amorphous InGaZnO4 with a low mass density of 5.24 g cm⁻³, O atom (neighbours Zn at 1.95 Å (which has 4 O), In at 2.08 Å (5 O), In at 2.13 Å (5 O)), defect-free, melt-quenched sample 8, broadened by 1 eV, energy scale aligned to the experimental peak of ZnO | r²SCAN with half a core hole (remark: such values missed their lab check; a learned potential made the glass) | O K-edge absorption onset at a cross section of 0.25 Mb 531.35 eV | center of gravity of the O K-edge absorption from 528 to 548 eV 538.42 eV | photon energy of the 1st of 3 absorption maxima at the oxygen K edge 533.6 eV | O K-edge photoabsorption peak location (no. 2 of 3) 536.1 eV | energy position of peak 3 of 3 in the O K-edge absorption spectrum 544.2 eV
amorphous In-Ga-Zn oxide (In:Ga:Zn = 2:1:3), O atom (neighbours Ga at 1.92 Å (which has 5 O), Zn at 1.98 Å (5 O), Zn at 1.98 Å (4 O), Ga at 2.14 Å (4 O); 2.7 Å from the defect) at an O vacancy (charge 0; the missing O was bonded to 1 In, 1 Ga and 2 Zn; nearest metals Ga at 1.7 Å, In at 1.9 Å, Zn at 2.0 Å, Zn at 2.6 Å and Ga at 2.8 Å), 1 eV broadening, energy scale calibrated to ZnO's measured peak | r²SCAN with a full core hole (remark: such values missed their lab check; a learned potential made the glass; it may ionize in a larger cell) | O K-edge absorption onset at a cross section of 0.25 Mb 531.93 eV | center of gravity of the O K-edge absorption from 528 to 548 eV 539.09 eV | photon energy of the 1st of 3 absorption maxima at the oxygen K edge 533.3 eV | O K-edge photoabsorption peak location (no. 2 of 3) 540.2 eV | energy position of peak 3 of 3 in the O K-edge absorption spectrum 542.5 eV